Calculated properties

HSE06 run on tetragonal zircon bismuth orthovanadate (remark: doubtful: it includes the strain energy of another functional's geometry) finished: formation enthalpy = -2.02 eV per atom
HSE06 run on γ′-Pt3Al, (110) biaxial strain, ε = +1.6% finished: lowest q = 0 optical phonon frequency ν_opt (minus sign if imaginary) = 89.71 1/cm
r2SCAN run on triclinic ordered CsNbTe0.5S0.5Se2 in P1 finished: V/N = 35.0 Å³ per atom
HSE06 run on ZrNi2Si2 in I4/mmm, +2.4% biaxial strain in the (001) plane, other dimensions held finished: lowest q = 0 optical phonon frequency ν_opt (minus sign if imaginary) = 153.5 1/cm